Within PET-OMAD-S (machine-learned potential), Pt$_{5}$Cu$_{2}$Ga(100) (Pbam) (thickness t = 8.1 Å) is found to have a surface formation energy of 2.03 J/m^2.
Fe$_{2}$Pt$_{3}$Ni$_{4}$ (C2/m) was studied in r2SCAN, where its K$_{0}$ equals 215 GPa.
In the lab, Sc2S3 (Fddd) shows a band gap of 2.8 eV. scandium(III) sulfide (Fddd) was studied in TASK, where its computed largest energy gap near the Fermi level equals 1.965 eV and its computed gap between the highest occupied and lowest unoccupied levels equals 1.965 eV.
Within r2SCAN, neutral W on the Zn site ($\mathrm{W_{Zn}}$) in W$_{2}$Ir$_{3}$Zn (P4/mmm) (24-atom cell, chemical potentials of the pure elements) (remark: doubtful) is found to have an E$_{f}$ of 0.84 eV.
PbSnSe$_{2}$(11-20) (R-3m) (thickness t = 4.3 Å) was studied in PBEsol, where its IP equals 4.73 eV.
Within PBEsol, a neutral native Ac interstitial ($\mathrm{Ac_{i}}$) in actinium oxybromide (P4/nmm) (24-atom cell, chemical potentials of the pure elements) is found to have an E$_{f}$ of 7.80 eV.
Within LDA, a Nb atom occupying a Ti lattice site ($\mathrm{Nb_{Ti}}$) in TiCo$_{2}$NiSi$_{5}$ (P3m1) (site fraction 1/4) is found to have a D(E) averaged from about 0.4 eV below to about 0.4 eV above E$_{F}$ of 0.404 states/eV per atom.
Within PBEsol+D3(BJ), As substituting for P (site 2 of 2) in Ga3Al2P3Sb2 (Cm) (1 in 9) (remark: doubtful: it includes the strain energy of another functional's geometry) is found to have a ΔE$_{sub}$ of 0.12 eV.
Within r2SCAN, silver orthotellurate (R-3) is found to have an a-axis length of 10.26 angstrom and a c-axis lattice parameter of 6.114 angstrom.
Neutral Pt on the Ta site ($\mathrm{Pt_{Ta}}$) in TaVPt$_{6}$ (P4/mmm) (32-site supercell) was studied in r2SCAN, where its D(E) averaged from about 0.4 eV below to about 0.4 eV above E$_{F}$ equals 0.673 states/eV per atom, its spin polarization near the Fermi level equals 40.48 %, its total spin magnetic moment of the cell equals 5.763 μB and its maximum spin magnetic moment on a single atom equals 1.929 μB.
A Fe atom occupying a Cd lattice site ($\mathrm{Fe_{Cd}}$) in cadmium diphosphide (Pna2$_{1}$) (with 25% iron) was studied in optB86b-vdW+U, where its total spin magnetic moment of the cell equals 4 μB and its maximum spin magnetic moment on a single atom equals 3.562 μB.
An Y atom occupying a W lattice site ($\mathrm{Y_{W}}$) in ditungsten boride (I4/mcm) (site fraction 1/16) was studied in r2SCAN, where its D(E) averaged from about 0.4 eV below to about 0.4 eV above E$_{F}$ equals 0.470 states/eV per atom.